Compound & Symmetry & System & experiment & Method & Remark & Result \\
\hline
BaAg2MnS4 & I222, no. 23 & [001], [100] shear strain component = +0.75% & - & DFT (PBEsol) & - & net magnetic moment μ 0.39 Bohr magnetons per atom \\
hexagonal C40 titanium disilicide & - & - & TiSi2 (Fddd): formation enthalpy = -42.9 kcal/mol (298 K) & RPA@r2SCAN & - & formation energy -0.45 eV/atom \\
CuNbMo14 & Cmmm & at 8 GPa & - & WC & - & electronic density of states near the Fermi level (within about 0.4 eV) 0.678 states/eV per atom \\
KBaGeO3F & P-6m2, no. 187 & - & - & LAK & - & CBM effective mass 0.54 m_e \\
SrCu2GeSe4 & P3221, no. 154 & - & - & MACE-MPA-0+D3(BJ) (machine-learned potential) & - & bulk modulus B 50 GPa \\
Sc3As4 & I-43d, no. 220 & - & - & PET-OMat-S (machine-learned potential) & - & elastic stiffness constant C11 77.34 GPa; elastic stiffness constant C12 91.04 GPa; elastic stiffness constant C44 -37.78 GPa \\
FeNi5 & P-62m, no. 189 & - & - & PBEsol+DMFT & - & largest local d moment surviving at long times in the paramagnet 2.515 Bohr magnetons; max. instantaneous d moment 2.750 Bohr magnetons \\
ScLuAl2O6 & P-3m1, no. 164 & - & - & DFT (PBEsol) & - & mass per unit volume 5.680 g/cm^3; mean distance to the closest neighbouring atom 1.921 Å; cell length a 3.293 Å; c 11.51 Å; mean bond length between the Lu site and its 6 nearest neighbours 2.192 Å \\
ZrTiSSe3 & Pm & +1% uniaxial strain along [001] & - & rev-vdW-DF2 & - & electronic density of states near the Fermi level (within about 0.2 eV) 0.176 states/eV per atom; strain energy 0.687 meV/atom; uniaxial stress σ (positive in tension) 1.024 GPa \\
H4CrO2I2 & Pmna, no. 53 & external pressure of 2.5 GPa & - & revM06 & - & onset of the high-absorption region (α ≥ 10/μm) 5.038 eV; R at 589 nm 8.488 %; 589 nm refractive index 1.822; extinction coefficient κ (λ = 589 nm) 0.000; 193 nm refractive index 2.021; extinction coefficient κ (λ = 193 nm) 0.111 \\
Ba2CoNiSb2 & P-6m2, no. 187 & - & - & hybrid DFT (HSE06) & doubtful & average volume per atom 29.1 A^3/atom \\
Os9O10 & P-1, no. 2 & - & - & MS0 & - & electronic density of states near the Fermi level (within about 0.4 eV) 0.593 states/eV per atom \\